We ran DFT-r2SCAN on Pt_C in β-SiC and found that its nearest-neighbour Pt–Si distance, charge state +2 is 2.21 Å, its Pt displacement from the ideal lattice site, charge state +2 is 0.01 Å, its nearest-neighbour Pt–Si distance, charge state +1 is 2.24 Å, its Pt displacement from the ideal lattice site, charge state +1 is 0.24 Å, its nearest-neighbour Pt–Si distance, charge state 0 is 2.24 Å and its Pt displacement from the ideal lattice site, charge state 0 is 0.39 Å.